[transition-state theory on ωB97M-V//r2SCAN+rVV10] amorphous HfO2 with 6.7 OH per nm², reaction O-H* + InCp → O-In* + CpH (InCp = (cyclopentadienyl)indium) at a full inhibitor layer of (dimethylamino)trimethylsilane (bound by SiMe3(NMe2) + H* → SiC3H9* + C2H7N; 2.5 per nm²), less one molecule per cell,, 1.19 nm² cell, gas at 10 Pa (remark: not checked against measurements; one patch of a glass that a learned potential made; with estimated vibrations): Arrhenius activation energy of the reaction from the adsorbed state (250 °C) = 0.93 eV, log10 of the rate constant of the reaction from the adsorbed state in s⁻¹ (250 °C) = 3.7, log10 of the reverse rate constant in s⁻¹ (250 °C) = 5.4, Arrhenius activation energy of desorption of the gaseous product (250 °C) = 0.44 eV, log10 of the rate constant of desorption of the gaseous product in s⁻¹ (250 °C) = 11.8, log10 of the reaction probability per collision (250 °C) = -5.3